Calculated properties

Within PBE0-D4//rev-vdW-DF2, solid Cr(C6H7N)(CO)3 (C6H7N has SMILES Nc1ccccc1) (molecular crystal, space group P-1, 2 formula units per primitive cell) (remark: the same calculation in rev-vdW-DF2 missed its lab check on differences between like compounds) is found to have an electronic energy change on sublimation (no vibrational terms) of 119.5 kJ/mol, a latent heat of sublimation at 298 K of 113.2 kJ/mol and a D4 London dispersion contribution to the sublimation energy (no vibrations) of 88.3 kJ/mol.

Within r2SCAN+rVV10//rev-vdW-DF2, solid Cu(C8H23Si3)(C11H20N2) (C8H23Si3 has SMILES CC[Si-]([Si](C)(C)C)[Si](C)(C)C, C11H20N2 has SMILES CC(C)(C)n1[c-][n+](C(C)(C)C)cc1) (molecular crystal, space group P-1, 2 formula units per primitive cell) (remark: the same calculation in rev-vdW-DF2 missed its lab check on differences between like compounds) is found to have an electronic energy change on sublimation (no vibrational terms) of 152.0 kJ/mol and a latent heat of sublimation at 298 K of 147.9 kJ/mol.

solid Fe(C13H15N2)2 (C13H15N2 has SMILES CC(C)(C)[N-]c1cccc2cccnc12) (molecular crystal, space group C2/c, 4 formula units per primitive cell) was studied in r2SCAN+rVV10//rev-vdW-DF2 (remark: the same calculation in rev-vdW-DF2 missed its lab check on differences between like compounds), where its electronic energy change on sublimation (no vibrational terms) equals 173.9 kJ/mol and its subl. enthalpy (298 K, ΔE_static − 2RT approximation) equals 168.9 kJ/mol.

solid Gd(C13H28N3)(C5H5)2 (C13H28N3 has SMILES CC(C)N=C([N-]C(C)C)N(C(C)C)C(C)C) (molecular crystal, space group P21/c, 4 formula units per primitive cell, hypothetical packing copied from the Y analogue) was studied in r2SCAN+rVV10//rev-vdW-DF2 (remark: the same calculation in rev-vdW-DF2 missed its lab check on differences between like compounds), where its electronic energy change on sublimation (no vibrational terms) equals 147.4 kJ/mol and its subl. enthalpy (298 K, ΔE_static − 2RT approximation) equals 142.5 kJ/mol.

solid Nb(C9H18N)4 (C9H18N has SMILES CC(C)(C)C(=[N-])C(C)(C)C) (molecular crystal, space group Pnna, 4 formula units per primitive cell) was studied in PBE0-D4//rev-vdW-DF2 (remark: the same calculation in rev-vdW-DF2 missed its lab check on differences between like compounds), where its electronic energy change on sublimation (no vibrational terms) equals 139.9 kJ/mol, its subl. enthalpy (298 K, ΔE_static − 2RT approximation) equals 135.0 kJ/mol and its D4 London dispersion contribution to the sublimation energy (no vibrations) equals 170.2 kJ/mol.

Within r2SCAN+rVV10//rev-vdW-DF2, the sublimation CdI2(s) → CdI2(g) (layered structure, space group P3m1, 13 formula units per primitive cell) (remark: the same calculation in rev-vdW-DF2 missed its lab check on differences between like compounds) is found to have an electronic energy change on sublimation (no vibrational terms) of 154.2 kJ/mol and a subl. enthalpy (298 K, ΔE_static − 2RT approximation) of 149.3 kJ/mol.